Calculations on the water-solvated [Fe(OH)$_{2}$(H$_{2}$O)$_{3}$] complex (distorted trigonal bipyramidal, quintet) with B3LYP-D4/C-PCM with no outer waters yield a highest harmonic frequency of 3838 1/cm.

With r2SCAN, we obtain for the Σ9 (111)/(-1-15)[1-10] asymmetric tilt grain boundary in fcc Al (remark: not checked against measurements) an ideal work of separation of 1.52 J/m².

With PBE0-D3(BJ), we obtain for the gas-phase reaction [AlH2(OH)]2 → 2 AlH2(OH) (remark: not checked against measurements) a dissociation enthalpy at 298 K of 232.0 kJ/mol and a reaction entropy at 298 K and 1 bar of 183 J/(mol K).

Calculations on polar orthorhombic (Pca21) HfO$_{2}$ with Y on 18.8% of the cation sites and compensating vacancies on 4.69% of the O sites (stress-free, Hf$_{26}$Y$_{6}$O$_{61}$ SQS supercell, one configuration) with PBEsol (remark: not checked against measurements; the polar phase is strongly distorted) yield a B$_{H}$ of 202 GPa and a Hill shear modulus, G$_{H}$ of 87 GPa.

Calculations on the 4-formula-unit perovskite SrTiO$_{3}$ cell containing 1 Zn and 2 Nb in place of Ti atoms (energetically preferred among sampled configurations, mechanically free, P1 structure) with PBEsol (remark: not checked against measurements) yield a lowest Γ-point optical phonon frequency (20-atom cell, no LO-TO splitting) of 48 1/cm and a maximum optical phonon frequency at Γ (20-atom cell, LO–TO splitting neglected) of 813 1/cm.

Calculations on gaseous YMeCl2 (name: dichloro(methyl)yttrium) with ωB97M-V without VV10//ωB97X-D3(BJ) (remark: not checked against measurements) yield an orientationally averaged static electronic polarizability of 12.0 Å3.

Calculations on the reaction O-H* + HfCp2Cl2 → O-Hf(C5H5)2Cl* + HCl (HfCp2Cl2 = dichlorobis(cyclopentadienyl)hafnium) at a full inhibitor layer of acetic acid (bound by AcOH + OH* → C2H3O2* + H2O; 3.4 per nm²), less one molecule per cell, on amorphous SiO2 with 4.1 OH per nm² (1.45 nm² cell, gas at 10 Pa) with transition-state theory on HSE06-D3(BJ)//r²SCAN+rVV10 (remark: not checked against measurements; an unconfirmed saddle; one patch of a glass that a learned potential made; the separated products may be too high; the slab has a lower form; with estimated vibrations) yield a log10 of net reaction events per site per second at 150 °C, disregarding competing reactions of -2.4, a log10 of net reaction events per site per second at 250 °C, disregarding competing reactions of -2.4 and a log10 of net reaction events per site per second at 350 °C, disregarding competing reactions of -2.4.

Calculations on the gas-phase dissociative electron attachment e⁻ + CF3Cl → CF2Cl⁻ + F with PBE0-D3(BJ)//ωB97X-D3(BJ) (remark: not checked against measurements) yield a thermochemical threshold E$_{th}$(0 K) of 3.29 eV.

With PBE0-D3(BJ)//ωB97X-D3(BJ), we obtain for the gas-phase dissociation NHiPr → MeCH=NH + CH3 (parent molecule: isopropylaminyl radical) (remark: not checked against measurements) an energy required to break the bond at T = 0 K of 0.83 eV.

Calculations on a Zn atom (neighbours O at 1.91, 1.94, 1.96 and 2.32 Å; nearest metal Ga at 2.82 Å; 2.35 Å from the defect) at interstitial H (charge +1; as a hydroxyl; nearest metals Zn at 2.4 Å, Zn at 2.5 Å, Ga at 2.6 Å, Zn at 2.7 Å and In at 2.7 Å) in amorphous multicomponent oxide with In, Ga and Zn cations in a mole ratio of 1:3:2 with r²SCAN ΔSCF (remark: not checked against measurements; a learned potential made the glass; without the cell's charged background, about 0.2 eV higher per unit of positive charge) yield a core-electron binding energy shift ΔCEBE of Zn 2p from the Zn mean in the defect-free film of 0.64 eV.

With ωB97M-V//ωB97X-D3(BJ), we obtain for gaseous TiF4(NMe3) (name: tetrafluoro(trimethylamine)titanium) (remark: not checked against measurements) a VIE of 10.64 eV, an adiabatic ionisation potential (AIP) for forming the cation as weakly bound fragments of 8.53 eV, a vertical electron affinity of 0.35 eV, an adiabatic electron affinity of 1.29 eV and a VDE of the anion of 2.10 eV.

Calculations on tungsten at the Σ5 (210)[001] symmetric tilt grain boundary in fcc rhodium (X_Rh substitutional at the GB, distance to GB plane 1.1 Å, one X atom per 0.81 nm²) with r2SCAN (remark: this method missed its lab check) yield a solute segregation energy, referenced to a substitutional site in bulk Rh (negative values favour segregation) of -0.03 eV.

With harmonic transition-state theory on optB88-vdW//rev-vdW-DF2, we obtain for the dissociation of adsorbed CHOH into adsorbed CH and OH on the Si-terminated (112) surface of tetragonal MoSi$_{2}$ (remark: the same calculation in rev-vdW-DF2 missed its lab check on barriers; the surface itself rearranges) a log10(k$_{f}$/s⁻¹) at 200 °C of 6.9, a log10(k$_{f}$/s⁻¹) at 300 °C of 7.9, a log10(k$_{f}$/s⁻¹) at 400 °C of 8.6 and a 300 °C reverse rate constant per site at unit coverages, log10(k/s⁻¹) of -9.9.

Calculations on diffusion of the Co vacancy along the coincidence interface of Si-terminated CoSi2(111) with Ta-terminated WC-type TaN(0001) (matched at 7:12 surface cells, rotated by 10.9°, TaN strained by -2.2% and -2.2%) with PBEsol (remark: the same calculation in r2SCAN missed its lab check; an idealized interface) yield a migration barrier along [$\bar{1}$01] of 2.98 eV, a migration barrier along [1$\bar{2}$1] of 2.98 eV, a lowest activation energy for migration along the boundary minus that in the bulk of 0.43 eV and a migration barrier in the easiest direction minus the bulk's, plus the segregation energy of -0.25 eV.

With PBEsol on HSE06 geometries, we obtain for a N monovacancy complexed with a C dopant on a Si site in β-Si$_{3}$N$_{4}$ (charge 0, spin 1/2, on the N site with 3 Si at a mean 1.73 Å, about Cs symmetry, nucleus: Si with 4 N at 1.72 to 1.78 Å, 2.83 Å from the atom with the most spin, mean of 2 alike) (remark: the isotropic part lacks core polarization) an A$_{iso}$(²⁹Si) of -29.4 MHz and a b(²⁹Si) (A∥ = a + 2b) of -1.76 MHz.

Calculations on trisilylamine adsorbed on Ir(111), with a quarter layer of O in fcc hollows (2×2) (molecular adsorption, coverage 0.98 nm⁻²) with r²SCAN+rVV10 (remark: not checked against measurements; at best metastable, as a reacted form is lower in r2SCAN+rVV10) yield an adsorption energy E$_{ads}$ (negative = exothermic) of -0.83 eV.

With r²SCAN+rVV10, we obtain for W(CO)$_{6}$ on amorphous Al$_{2}$O$_{3}$ with 7.2 OH/nm² (molecular adsorption, coverage 0.90 nm⁻²) (remark: one small patch, and a learned potential made the glass; the surface is metastable, as it has a lower form; a bond of the surface opens) a length of the shortest O-H···O H-bond, measured from the surface H atom to the acceptor of 2.07 Å and a maximum change in W–C bond length upon adsorption of -0.019 Å.

With r²SCAN on a learned potential's geometries, we obtain for an added oxygen atom in amorphous Ru$_{50}$Ta$_{50}$ (mean of the per-cell values) (remark: a learned potential made the glass; too high, as those sites weren't relaxed in DFT) a median energy of its other sites above the most stable of 1.72 eV.

With r²SCAN+rVV10, we obtain for a surface Si atom (bonded to 3 Co and 3 Si, and to F of the adsorbate; 0.1 Å below the adsorbate-free surface's top heavy atom) beside adsorbed atomic F on Si-terminated bare CoSi$_{2}$(111) surface (outermost trilayer Si-Co-Si) (θ = 0.91 nm⁻²) a Si-Co bond distance of 2.31 Å, a shortest Si–Si bond of 2.57 Å, a longest Si-Si bond distance of 2.58 Å and a bond length between surface Si and adsorbate F of 1.61 Å.

With r²SCAN+rVV10, we obtain for zinc blende Al0.67Sc0.33N with B on 2.08% of the cation sites (stress-free, one quasi-random Al31Sc16BN48 cell) (remark: not checked against measurements) a cell parameter a of 4.515 Å.

With HSE06, we obtain for a substitutional As atom in diamond-cubic Ge (space group Fd$\bar{3}$m, cubic) (remark: this method missed its lab check) a highest stable charge state of 1 e and a lowest stable charge state q of 0.00 e.

With r²SCAN + T-matrix and Boltzmann transport, we obtain for a P dopant on a Zn site in ZnInGaO$_{4}$ (space group R3m, rhombohedral) (ordered approximant, +3 charged defect, excl. free-carrier scattering, directional avg.) (remark: this method missed its lab check on dopants that give free carriers; the defect's scattering is probably a little low; the real, disordered material conducts heat much less well) a phonon thermal conductivity at room temperature and a defect density of 1 × 10¹⁷ cm⁻³ of 24.7 W/m-K, a lattice component of the thermal conductivity at room temperature with 1 × 10¹⁸ defects per cm³ of 24.5 W/m-K, a lattice heat conductivity for 1 × 10¹⁹ defects per cubic centimeter at room temperature of 22.9 W/m-K, a lattice thermal conductivity (LTC) with 1 × 10^20 defects/cm^3 at room temperature of 16.6 W/m-K and a lattice part of the thermal conductivity at room temperature with 1 × 10²¹ defects per cm³ of 8.49 W/m-K.

Calculations on the etch step *NH + HBr(g) → Br (on 1 Al) + *NH-H (HBr splitting its H-Br bond) on AlN(10-10), with one F on each top Al and one H on each top N (0.93 nm² cell) with rev-vdW-DF2//r²SCAN+rVV10 (remark: not checked against measurements) yield an E$_{a}$ (from the adsorbed state) of 2.23 eV, a barrier height relative to the separated reactants of 1.85 eV, a backward barrier of 0.15 eV and an overall activation barrier ΔE‡ (largest uphill difference between any state and a subsequent one) of 2.23 eV.

Calculations on a P monovacancy complexed with an In monovacancy in cubic InP (space group F$\bar{4}$3m, cubic) (charge +1, spin 1/2, about Cs symmetry, nucleus: In with 4 P at 2.52 to 2.62 Å, 6.36 Å from the atom with the most spin, mean of 2 alike) with DD-PBE0 on HSE06 geometries yield a N↑ − N↓ in the atom's Voronoi cell of 0.008 electrons.

Calculations on an N atom (bonded to 2 Si at 1.63 to 1.64 Å with an angle of 144°; 2.7 Å into the amorphous Si3N4 from the interface) in a stack of Si3N4 on Si(111) with r²SCAN ΔSCF on HSE06 geometries (remark: atoms' shifts narrowly missed their lab check; one small model of the interface) yield a N 1s XPS peak shift towards higher binding energy from the average position inside the amorphous Si$_{3}$N$_{4}$ of -2.24 eV.

With HSE06, we obtain for a Si monovacancy complexed with a Ge monovacancy in zinc-blende SiGe (space group F$\bar{4}$3m, cubic) (chemically ordered alloy, most stable configuration at every charge state) (remark: the spin is unsure; not checked against measurements) a relaxation volume at charge -2, Fermi level at the top of the valence band of -27.0 Å3, a charge-state -2 relaxation volume, Fermi level pinned to the conduction band edge of -21.4 Å3, a dE_f/dε_∥ ((001) biaxial strain, tension positive, charge state -2, E$_{F}$ = E$_{VBM}$) of 186 meV/%, a strain sensitivity of the defect formation energy under [110] uniaxial tensile stress, signed minimum over orientations (q = -2, Fermi level at VBM) of 65 meV/% and a strain coefficient of the formation energy (tension positive) for uniaxial loading along [110] with free lateral relaxation, most positive over orientations, charge -2, Fermi level at E$_{V}$ of 113 meV/%.

With r²SCAN + a Boltzmann size-effect model, we obtain for D019 MoRh$_{3}$ ((10$\bar{1}$0) surface orientation, [0001] transport direction, no grain boundaries, purely diffuse surface scattering) (remark: not checked against measurements; its bulk resistivity comes from a calculation that missed its lab check) an electrical resistivity at T = 295 K for a square cross-section interconnect line with 5 nm width of 30.1 uOhm cm, an electrical resistivity at T = 295 K for a square cross-section interconnect line with 10 nm width of 25.2 uOhm cm and an electrical resistivity at T = 295 K for a square cross-section interconnect line with 20 nm width of 22.4 uOhm cm.

With scalar-relativistic CCSD(T), we obtain for a neutral Ba atom interacting with a neutral Pb atom in vacuum (lowest-energy electronic solution found, head-on encounter, energy as E$_{CM}$) (remark: not checked against measurements; lacks spin-orbit coupling, which matters here) a distance of closest approach at 1 eV of 2.507 Å, a distance of closest approach at 3 eV of 2.276 Å, a distance of closest approach at 10 eV of 1.986 Å, a distance of closest approach at 30 eV of 1.684 Å and a distance of closest approach at 100 eV of 1.345 Å.

With ωB97X-D3(BJ), we obtain for the metathesis reaction MoOF$_{4}$ + BH$_{3}$ → MoH(O)F$_{3}$ + BH$_{2}$F in the gas phase an entropy of reaction at 298 K and 1 bar of 29.4 J/(mol K) and a ZPE correction to ΔH$_{rxn}$ of 4.3 kJ/mol.

With ωB97M-V//r²SCAN+rVV10, we obtain for a neutral Al atom on Ga's site in clean (110)-oriented GaAs surface (1.35 nm² simulation cell) (remark: r2SCAN+rVV10 missed its lab check) a ΔE$_{seg}$(L6→L1, the top layer), negative for favourable segregation of 0.22 eV, a 6th-to-2nd-layer segregation energy, negative when segregation is favoured of -0.03 eV, a segregation energy from the sixth atomic layer to the third atomic layer, negative if favourable of 0.01 eV and an energy of the atom in the fourth layer relative to the sixth layer of 0.00 eV.

Calculations on HCl(ads) on Al$_{3}$Ti(110) with Al termination with rev-vdW-DF2 yield a ΔE$_{ZPE}$ upon adsorption of 0.01 eV, a net Bader charge of the adsorbate of -0.11 e, an adsorption-induced work function shift Δφ for a surface area of 1.4 nm² per adsorbate of 0.27 eV and a largest harmonic frequency of the adsorbed species of 2482 1/cm.

Calculations on monoclinic Hf$_{0.5}$Zr$_{0.5}$O$_{2}$ (P21/c) alloyed with Ti at 6.25% of the metal sites (Hf$_{15}$Zr$_{15}$Ti$_{2}$O$_{64}$ SQS supercell, one configuration, matched to the polar phase's (111) plane at +3% biaxial strain, own lowest-energy orientation) with r²SCAN+rVV10 yield an average effective coordination number of O of 3.4 and a mean bond distance of O to its bonded neighbours of 2.124 Å.